Calculated properties

r2SCAN gives Ag2CuTaTe4 (P-42m) (temperature: 300) a lattice thermal conductivity in its best direction at 300 K by the Boltzmann equation in r2SCAN of 3.23 W/(m K), a mean lattice thermal conductivity with one isotope of each element at 300 K by the Boltzmann equation in r2SCAN of 2.68 W/(m K), a share of the heat-carrying phonons' scattering that is by four-phonon collisions at 300 K by the Boltzmann equation in r2SCAN of 15.3 %, a free path beyond which half of the heat is carried at 300 K by the Boltzmann equation in r2SCAN of 116.2 nm, a lattice thermal conductivity along a at 300 K by the Boltzmann equation in r2SCAN of 2.39 W/(m K) and a lattice thermal conductivity along b at 300 K by the Boltzmann equation in r2SCAN of 2.39 W/(m K).
r2SCAN predicts that Cu3NiPd2O6 (I4122) (temperature: 300) (remark: without scattering by spins) has a lattice thermal conductivity in its best direction at 300 K by the Boltzmann equation in r2SCAN of 47.66 W/(m K), a mean lattice thermal conductivity with one isotope of each element at 300 K by the Boltzmann equation in r2SCAN of 46.37 W/(m K), a lattice thermal conductivity along a at 300 K by the Boltzmann equation in r2SCAN of 47.66 W/(m K), a lattice thermal conductivity along b at 300 K by the Boltzmann equation in r2SCAN of 47.66 W/(m K) and a lattice thermal conductivity along c at 300 K by the Boltzmann equation in r2SCAN of 37.35 W/(m K).
r2SCAN predicts that orthorhombic CsSn3Sb3 (Pnma) (temperature: 300) has a lattice thermal conductivity in its best direction at 300 K by the Boltzmann equation in r2SCAN of 1.98 W/(m K), a mean lattice thermal conductivity with one isotope of each element at 300 K by the Boltzmann equation in r2SCAN of 0.89 W/(m K), a share of the heat-carrying phonons' scattering that is by four-phonon collisions at 300 K by the Boltzmann equation in r2SCAN of 16.3 %, a free path beyond which half of the heat is carried at 300 K by the Boltzmann equation in r2SCAN of 12.6 nm, a lattice thermal conductivity along a at 300 K by the Boltzmann equation in r2SCAN of 0.44 W/(m K) and a lattice thermal conductivity along b at 300 K by the Boltzmann equation in r2SCAN of 1.98 W/(m K).
r2SCAN gives scheelite-type YAsO4 (I41/a) a lattice thermal conductivity in its best direction at 300 K by the Boltzmann equation in r2SCAN of 13.02 W/(m K) and a ratio of the lattice thermal conductivity to the linear expansion at 300 K in r2SCAN of 1.70 MW/m.
r2SCAN gives monoclinic Mg3Nb2O8 (C2/m) a lattice thermal conductivity in its best direction at 300 K by the Boltzmann equation in r2SCAN of 11.59 W/(m K) and a ratio of the lattice thermal conductivity to the linear expansion at 300 K in r2SCAN of 1.41 MW/m.
r2SCAN predicts that orthorhombic PbSc2Te4 (Pnma) (temperature: 300) has a lattice thermal conductivity in its best direction at 300 K by the Boltzmann equation in r2SCAN of 0.72 W/(m K), a mean lattice thermal conductivity with one isotope of each element at 300 K by the Boltzmann equation in r2SCAN of 0.48 W/(m K), a share of the heat-carrying phonons' scattering that is by four-phonon collisions at 300 K by the Boltzmann equation in r2SCAN of 21.5 %, a free path beyond which half of the heat is carried at 300 K by the Boltzmann equation in r2SCAN of 2.1 nm, a lattice thermal conductivity along a at 300 K by the Boltzmann equation in r2SCAN of 0.38 W/(m K) and a lattice thermal conductivity along b at 300 K by the Boltzmann equation in r2SCAN of 0.72 W/(m K).
r2SCAN gives trigonal Ac2O3 (P-3m1) (temperature: 300) a lattice thermal conductivity in its best direction at 300 K by the Boltzmann equation in r2SCAN of 3.93 W/(m K), a mean lattice thermal conductivity with one isotope of each element at 300 K by the Boltzmann equation in r2SCAN of 3.80 W/(m K), a share of the heat-carrying phonons' scattering that is by four-phonon collisions at 300 K by the Boltzmann equation in r2SCAN of 16.0 %, a free path beyond which half of the heat is carried at 300 K by the Boltzmann equation in r2SCAN of 14.4 nm, a lattice thermal conductivity along a at 300 K by the Boltzmann equation in r2SCAN of 3.93 W/(m K) and a lattice thermal conductivity along b at 300 K by the Boltzmann equation in r2SCAN of 3.93 W/(m K).
r2SCAN gives tetragonal Ag2ZnO2 (P41212) (temperature: 300) a lattice thermal conductivity in its best direction at 300 K by the Boltzmann equation in r2SCAN of 3.41 W/(m K), a mean lattice thermal conductivity with one isotope of each element at 300 K by the Boltzmann equation in r2SCAN of 2.85 W/(m K), a share of the heat-carrying phonons' scattering that is by four-phonon collisions at 300 K by the Boltzmann equation in r2SCAN of 10.0 %, a free path beyond which half of the heat is carried at 300 K by the Boltzmann equation in r2SCAN of 21.7 nm, a lattice thermal conductivity along a at 300 K by the Boltzmann equation in r2SCAN of 2.52 W/(m K) and a lattice thermal conductivity along b at 300 K by the Boltzmann equation in r2SCAN of 2.52 W/(m K).
r²SCAN+rVV10 predicts that cubic HfOS (P213) (temperature: 300) has a lattice thermal conductivity in its best direction at 300 K by the Boltzmann equation in r2SCAN of 9.63 W/(m K), a mean lattice thermal conductivity with one isotope of each element at 300 K by the Boltzmann equation in r2SCAN of 9.73 W/(m K), a share of the heat-carrying phonons' scattering that is by four-phonon collisions at 300 K by the Boltzmann equation in r2SCAN of 2.5 %, a free path beyond which half of the heat is carried at 300 K by the Boltzmann equation in r2SCAN of 56.2 nm, a lattice thermal conductivity along a at 300 K by the Boltzmann equation in r2SCAN of 9.63 W/(m K) and a lattice thermal conductivity along b at 300 K by the Boltzmann equation in r2SCAN of 9.63 W/(m K).
r2SCAN gives cubic BAs (F-43m) (temperature: 300) a lattice thermal conductivity in its best direction at 300 K by the Boltzmann equation in r2SCAN of 1415.01 W/(m K), a mean lattice thermal conductivity with one isotope of each element at 300 K by the Boltzmann equation in r2SCAN of 1664.18 W/(m K), a share of the heat-carrying phonons' scattering that is by four-phonon collisions at 300 K by the Boltzmann equation in r2SCAN of 23.9 %, a free path beyond which half of the heat is carried at 300 K by the Boltzmann equation in r2SCAN of 1301.4 nm, a lattice thermal conductivity along a at 300 K by the Boltzmann equation in r2SCAN of 1415.01 W/(m K) and a lattice thermal conductivity along b at 300 K by the Boltzmann equation in r2SCAN of 1415.01 W/(m K). Experiment gives it a thermal conductivity of 1300 W/(m K) (zincblende, single crystal, 298 K).
r²SCAN+rVV10 gives chalcopyrite-ordered GaSb0.5As0.5 a lattice thermal conductivity in its best direction at 300 K by the Boltzmann equation in r2SCAN of 22.67 W/(m K).
r²SCAN+rVV10 predicts that orthorhombic CsRb2VTe4 (Cmc21) has a lattice thermal conductivity in its best direction at 300 K by the Boltzmann equation in r2SCAN of 0.39 W/(m K).